First-principles data

At the DFT-r2SCAN level, RhSi (P2₁/c) shows a density of 8.25 g/cm³, an energy above competing phases of 24 meV/atom, a cohesive energy of 5.88 eV/atom and a states at Fermi level of 0.07 per eV per atom. When RhSi (B20, P213) is measured, the density is 8.5 g/cm³ (X-ray density). At the DFT-r2SCAN level, Mn₄Fe₃Al (R3̄m) shows an energy of formation of 0.05 eV/atom. According to r²SCAN+rVV10 with HSE06 band edges, P4/mmm FePt(001) on I41/a SrWO4(001) (remark: this method failed a lab check: a barrier's change between two metals on one substrate) has an electron barrier of 1.31 eV and a hole barrier of 4.64 eV. At the HSE06 with spin–orbit coupling level, Ge/Si0.46875Ge0.53125 on Si0.1875Ge0.8125(001) shows an electron barrier from the first layer into the second of -0.274 eV, a hole barrier from the first layer into the second of 0.364 eV, a calculated first layer's gap of 0.710 eV and a calculated second layer's gap of 0.800 eV. According to r²SCAN+rVV10, CsH(110) (Fm3̄m) on top of RbO(011) (Immm) has a work of separation of 0.270 J/m², a shortest distance across of 2.97 Å and an interface dipole of 0.791 eV. At the r²SCAN+rVV10 level, MoP(101̄1) (P6̄m2) on top of W(110) (Im3̄m), fit 4 shows a work of separation of 4.93 J/m², a shortest distance across of 2.48 Å and a contact potential of -0.788 eV. According to r²SCAN+rVV10, MoTe₂(0001) (P6₃/mmc) on top of SrO(100) (Fm3̄m) has a work of separation of 0.378 J/m², a shortest distance across of 3.52 Å and an interface dipole of 0.545 eV. At the r²SCAN+rVV10 level, Fm-3m InTe(100) on I-4 BAsO4(100) (remark: this method failed a lab check: work of separation) shows a work of separation of 0.232 J/m². At the DFT-r2SCAN level, CoSi on an AlGaSb₂(001) substrate shows an interface energy of 1.25 J/m². At the r²SCAN+rVV10 with HSE06 band edges level, Fm-3m TiN(100) on P63/mmc Li3P(0001) (remark: this method failed a lab check: a barrier's change between two metals on one substrate) shows an electron barrier of -0.218 eV and a hole barrier of 1.50 eV. According to r²SCAN+rVV10 with HSE06 band edges, LiH(100) (Fm3̄m) on a SrTiO₃(100) (Pm3̄m) substrate has a valence offset (film less substrate) of 1.82 eV and a conduction offset (film less substrate) of 2.44 eV. According to r²SCAN+rVV10, Cu(100) (Fm3̄m) on top of Ba₂ZrS₄(001) (I4/mmm) has a shortest distance across of 2.46 Å and an interface dipole of 1.92 eV. According to r²SCAN+rVV10 with HSE06 band edges, NiAl(110) on LaAlO3(10−10) (rhombohedral perovskite structure) has an electron barrier of 1.48 eV. At the r²SCAN+rVV10 level, V(100) (Im3̄m) on top of ZrO₂(110) (P2₁/c) shows a shortest distance across of 1.90 Å and an interface dipole of 1.33 eV. At the r²SCAN+rVV10 level, AlInAs₂(112) (P4̄m2) [zincblende (110)] on top of SiO₂(100) (P4₁2₁2) shows a shortest distance across of 1.73 Å. According to r²SCAN+rVV10, Fm-3m Al(100) on Pnma PbBi2S4(001) has a shortest distance across of 2.34 Å and an interface dipole of -0.370 eV. According to r²SCAN+rVV10, LaGa₂(101̄2) (P6/mmm) on top of CoSi(100) (P2₁3) has a work of separation of 2.66 J/m², a shortest distance across of 2.55 Å and a contact potential of -1.98 eV. At the r²SCAN+rVV10 with HSE06 band edges level, Cmc21 Bi2SiO5(110) on I-42d MgGeP2(110) shows a valence offset (film less substrate) of -2.11 eV and a conduction offset (film less substrate) of -0.459 eV. According to r²SCAN+rVV10, Sn(100) (I4₁/amd) on top of Ni₃Sn₄(001) (C2/m) has a work of separation of 1.41 J/m², a shortest distance across of 2.55 Å and a contact potential of -0.268 eV. According to DFT-r2SCAN, Nb₃Be on an a-HfSiO₄ substrate (remark: a learned potential made the glass) has a work function of the parted electrode of 3.81 eV and a unrelaxed work of separation of 2.14 J/m². At the r²SCAN+rVV10 level, ScSe(100) (Fm3̄m) on top of Ca₂GeO₄(010) (Pnma) shows a shortest distance across of 1.94 Å and an interface dipole of 1.08 eV. At the r²SCAN+rVV10 level, LaRh₂(100) (Fd3̄m) on top of Sr₃BiN(100) (Pm3̄m), fit 2 (remark: this method failed a lab check: work of separation) shows a work of separation of 1.90 J/m². According to r²SCAN+rVV10, TiAl(101) (P4/mmm) on top of GdNbO₄(221̄) (C2/c) (remark: this method failed a lab check: work of separation) has a work of separation of 1.81 J/m². According to HSE06 with spin–orbit coupling, Ge/Si grown on Si₀.₇₅Ge₀.₂₅(001) has an electron barrier from the first layer into the second of -0.548 eV, a hole barrier from the first layer into the second of 0.926 eV, a calculated first layer's gap of 0.583 eV and a calculated second layer's gap of 0.961 eV. Experiment gives the interface of Ge with Si a conduction band offset of 0.16 eV (Si's edge is the higher, average over several interfaces, amorphous or crystalline overlayers, photoemission). Experiment gives the interface of Si with Ge a valence band offset of 0.4 eV (Ge's edge is the higher, (111) face, approximate; Ge vacuum-deposited on cleaved Si(111) 2x1, photoemission yield spectroscopy). According to r²SCAN+rVV10 with HSE06 band edges, NiO(100) (Fm3̄m) covered by Ta₂B(001) (I4/mcm) (remark: this method failed a lab check: a barrier's change between two metals on one substrate) has an electron barrier of 1.96 eV and a hole barrier of 2.66 eV. According to r²SCAN+rVV10, In(101) (I4/mmm) on top of YSi(010) (Cmcm), fit 2 has a work of separation of 1.59 J/m², a shortest distance across of 3.17 Å and a contact potential of 1.52 eV. At the r²SCAN+rVV10 with HSE06 band edges level, Fm-3m CaF2(110) on P4/nmm SnO(001) shows a valence offset (film less substrate) of -4.48 eV and a conduction offset (film less substrate) of 4.77 eV. According to r²SCAN+rVV10, NbRu(101) (P4/mmm) on top of PbBrF(001) (P4/nmm) has a shortest distance across of 2.61 Å and an interface dipole of -0.0626 eV. At the r²SCAN+rVV10 level, ZnIn₂Te₄(100) (I4̄) on top of TiO₂(110) (P4₂/mnm) shows a work of separation of 0.159 J/m², a shortest distance across of 2.83 Å and an interface dipole of 0.278 eV. At the r²SCAN+rVV10 level, a Ta(110) coating on Ti-terminated 211 MAX-type Ti₂SC(0001) shows a work of separation of 4.42 J/m², a work of adhesion (at most twice the metal's surface energy) of 4.42 J/m², a contact angle of 57.0 degrees and a spacing of 2.52 Å. According to r²SCAN+rVV10, Hf₂Si(101) (I4/mcm) on top of AlSb(110) (F4̄3m) has a shortest distance across of 2.56 Å and an interface dipole of -0.931 eV. At the r²SCAN+rVV10 level, BeSe(110) (F4̄3m) on top of Ba₂TiO₄(101̄) (P2₁/c) shows a work of separation of 1.12 J/m², a shortest distance across of 1.52 Å and an interface dipole of 2.22 eV.